orthorhombic MgGeN2 [Pna21], (100) surface, 11.0 Å film
functional: AM05
electron affinity: 3.17 eV

Bi3SbTe6 [Cm, #8], sheet, 2 layers thick
functional: PBE0@PBE
remark: doubtful
electron affinity: 4.06 eV

KAlF4 [I-4m2], (100) surface, 11.0 Å film
functional: r2SCAN+rVV10
electron affinity: 1.93 eV

HfO2 [P42/nmc], (100) surface, 3.6 Å film
functional: GGA-PBEsol
electron affinity: 2.17 eV
experiment: HfO2 (phase not stated): electron affinity = 2.5 eV

ZnO [P42/mnm], (100) surface, 11.2 Å film
functional: LDA
electron affinity: 5.21 eV
experiment: ZnO (wurtzite, P63mc): electron affinity = 4.35 eV

beta-Ge3N4 [P63/m, #176], (0001) surface, 6.2 Å slab
functional: WC
electron affinity: 5.17 eV

4H-SnS2, sheet, 3 layers thick
functional: rSCAN
electron affinity: 5.41 eV
experiment: SnS2 (P-3m1): electron affinity = 4.24 eV

thortveitite-type Mg2As2O7, (110) surface, 15.3 Å slab
functional: HSE06@PBE
electron affinity: 3.61 eV

GeSiO4 [P21, #4], (001) surface, 14.3 Å slab
functional: PBE0@PBE
electron affinity: 4.66 eV

ZnSiSe3 [R3c, #161], (11-20) surface, 12.9 Å slab
functional: GGA-PBE
remark: doubtful: the cells may differ in a second way, such as a distortion that only some of them made, so their differences needn't come from the stated change
electron affinity: 3.94 eV

chalcopyrite CuInS2 [I-42d], (110) surface, 7.9 Å film
functional: GGA-PBEsol
electron affinity: 4.35 eV
experiment: CuInS2 (chalcopyrite, I-42d): electron affinity = 4.04 eV

Bi2Te3 [R-3m, #166], sheet, 1 ML
functional: PBE+D3(BJ)
electron affinity: 4.30 eV
experiment: Bi2Te3 (R-3m): electron affinity = 5.2 eV